DFT results

Ge1 Ir3 (space group I4/mcm), Ru_Ir (12-fold site), with 16.7% ruthenium
functional: DFT (LDA)
density of electronic states g(E) within roughly 0.4 eV on either side of the Fermi level: 0.886 states/eV per atom

Cr3 V2 W1 (space group Cmmm), (1 0 0) surface plane, 4.1 Å slab
functional: DFT (r2SCAN)
density of electronic states g(E) within roughly 0.2 eV on either side of the Fermi level: 1.357 states/eV per atom

Ru1 Si3 Sr1 (space group I4mm)
functional: rMS-RPBEl
density of electronic states g(E) within roughly 0.4 eV on either side of the Fermi level: 0.489 states/eV per atom

NpO (space group Fm-3m)
functional: DFT (r2SCAN)
magnetic moment: 1.85 Bohr magnetons per atom

Br3 Cd1 Tl1 (space group Pnma), (0 0 1) surface plane, 22.8 Å slab
functional: HISS
remark: doubtful: it includes the strain energy of another functional's geometry
γ_surf: 0.08 J/m^2

InAl2B2As5 (space group R3m), (11-20) surface, 3.8 Å film
functional: BEEF-vdW
theoretical E_g^dir: 1.519 eV

L12 Fe3Pt (space group Pm-3m), Mg_Pt, 1/8 substitution
functional: hybrid DFT (HSE06)
remark: doubtful: it includes the strain energy of another functional's geometry
substitution energy: 1.07 eV

Ni4 Si1 (space group I4/m), (1 1 0) surface plane, 15.3 Å slab
functional: r2SCAN+rVV10
density of electronic states g(E) within roughly 0.2 eV on either side of the Fermi level: 1.182 states/eV per atom

BaI4 (space group P-1), (100) surface, 11.5 Å film
functional: DFT (r2SCAN)
valence band maximum below the vacuum level: 6.27 eV

Hf4 N5 (space group I4/m), C_N (4-fold site), 1/20 substitution
functional: DFT-PBEsol
density of electronic states g(E) within roughly 0.4 eV on either side of the Fermi level: 0.165 states/eV per atom

Ba2MgZn3Al4 (space group P-4m2), neutral Al interstitial, 30-atom cell
functional: BEEF-vdW
density of electronic states g(E) within roughly 0.4 eV on either side of the Fermi level: 0.416 states/eV per atom

monoclinic CaGe2O5, Au_Ge (4-fold site), 1/8 substitution
functional: PBEsol+D3(BJ)
theoretical HOMO-LUMO energy gap ΔE_HL: 0.198 eV

CaCu2GeSe4 (space group I-42m), (100) surface, 12.2 Å film
functional: hybrid DFT (HSE06)
average nearest-neighbor distance: 2.428 Å
distance between the top and bottom atomic planes of the slab: 11.94 Å
smallest interatomic separation: 2.343 Å

S2 Se1 Y3 (space group P-3m1), neutral V_Se, 24-atom supercell
functional: LAK
density of electronic states g(E) within roughly 0.4 eV on either side of the Fermi level: 0.480 states/eV per atom

Ag1 Cu1 Ge1 S3 (space group P1)
functional: DFT (r2SCAN)
remark: doubtful: the gap is so narrow that the bands may be crossed or inverted
theoretical band-gap energy: 0.02 eV

Cl1 K1 Mo1 O5 P1 (space group P4/nmm), Si_P, 1/4 substitution
functional: r2SCAN+D3(BJ)-ATM
net spin magnetic moment per cell: 3 μ_B

Br2 F1 Y1, two-dimensional structure
functional: AM05
theoretical largest E_g near the Fermi energy: 3.593 eV
theoretical HOMO-LUMO energy gap ΔE_HL: 3.593 eV

MoSSe (space group Pmma), sheet, 1 layer
functional: r2SCAN+rVV10
valence band maximum below the vacuum level: 5.80 eV

Ge2 Hf3 (space group P4/mbm), vanadium dopant on a germanium site, 1/12 substitution
functional: r2SCAN+SOC
density of electronic states g(E) within roughly 0.4 eV on either side of the Fermi level: 0.611 states/eV per atom

Co3 Ni2 Ru2 (space group Cm)
functional: DFT-PBEsol
heat of formation: 0.12 eV atom⁻¹

Y2IrGa3 (space group P63/mmc), (10-10) surface, 4.7 Å film
functional: hybrid DFT (HSE06)
vacuum work function: 2.96 eV

Cs2 F5 Zn1 (space group P4/mmm)
functional: WC
remark: doubtful: the average over energy may be far from the value at the Fermi level itself, and can even change the other way
density of electronic states g(E) within roughly 0.4 eV on either side of the Fermi level: 0.598 states/eV per atom

S5 Se5 Sn4 Ti1, neutral V_Se (site 4 of 5) in a sheet, 30-atom supercell
functional: HISS
remark: doubtful
valence band maximum below the vacuum level: 6.57 eV

Ag2 Gd1 (space group I4/mmm), Y_Gd, 1/9 substitution
functional: DFT (r2SCAN)
substitution energy: -0.25 eV

Bi2CuO4 (copper bismuth oxide) (space group I4/mmm), (1 0 0) surface plane, 9.8 Å slab
functional: hybrid DFT (HSE06)
density of electronic states g(E) within roughly 0.2 eV on either side of the Fermi level: 0.114 states/eV per atom

Pd4 Sn1 (space group Fdd2), (1 0 0) surface plane, 9.6 Å slab
functional: DFT-PBEsol
remark: doubtful: the cells may differ in a second way, such as a distortion that only some of them made, so their differences needn't come from the stated change
density of electronic states g(E) within roughly 0.2 eV on either side of the Fermi level: 0.572 states/eV per atom

Sc4Ni2GaGe4 (space group C2/m), (110) surface, 3.8 Å film
functional: hybrid DFT (HSE06)
remark: doubtful: it includes the strain energy of another functional's geometry
γ_surf: 1.74 J/m^2

C15 TiCo2 (space group Fd-3m), Hf substituting for Ti, 1 in 8
functional: PET-OMAD-S (machine-learned potential)
substitution energy: -0.14 eV

Cd2 Se3 Zn1 (space group P3m1), Ga_Cd (site 2 of 2), 1/8 substitution
functional: DFT (r2SCAN)
substitution energy: 1.07 eV

As2 Mg1 Pd7 Te2 (space group I4/mmm), Se_Te, 1/4 substitution
functional: r2SCAN+SOC
remark: doubtful: it includes the strain energy of another functional's geometry
substitution energy: 0.22 eV

Ba1 Ge1 Ni2 (space group P63/mmc)
functional: r2SCAN-L
density of electronic states g(E) within roughly 0.2 eV on either side of the Fermi level: 0.775 states/eV per atom

Ca2PN3 (space group Cmce), (001) surface, 11.2 Å film
functional: DFT (LDA)
EA: 1.96 eV